Calculated properties

PBEsol on HSE06 geometries run on HZO (space group Pc), Sc-on-Hf substitution complexed with a C-on-O substitution, polar orthorhombic phase, Hf and Zr in alternate (001) planes, charge 0, spin 1/2, on the O site with 2 Hf and 1 Zr at a mean 2.11 Å, about C1 symmetry, nucleus: Zr with 6 O at 2.04 to 2.34 Å and 1 C at 2.36 Å, 2.36 Å from the atom with the most spin (remark: this charge is never the stable one; the isotropic part lacks core polarization) finished: axial ⁹¹Zr hyperfine coupling b (A∥ = a + 2b) = -8.82 MHz
DD-PBE0 on HSE06 geometries run on m-zirconia, F interstitial defect complexed with a N-on-O substitution, charge -1, spin 1/2, on the O site with 3 Zr at a mean 2.09 Å, about C1 symmetry, nucleus: Zr with 7 O at 2.05 to 2.29 Å, 4.4 Å from the atom with the most spin (remark: this charge is never the stable one; the isotropic part lacks core polarization) finished: axial ⁹¹Zr hyperfine coupling b (A∥ = a + 2b) = -1.26 MHz